Simulation summary

HSE06 ΔSCF on r²SCAN+rVV10 geometries run on trimethylsilylated α-cristobalite SiO2(101) (2.4 OSiMe3/nm², 2.4 OH/nm²), S atom (bonded to C and Si of the surface) of reacted atomic S (turned into CH3S (with CH3 from the slab, on Si)), coverage 0.61 per nm² (remark: its lab check passed, but had no case like this; one of several forms of this termination; other products may be lower) finished: S 2p3/2 binding energy (referenced to the vacuum level of the adsorbate-free surface, calibrated to one measured line) = 167.21 eV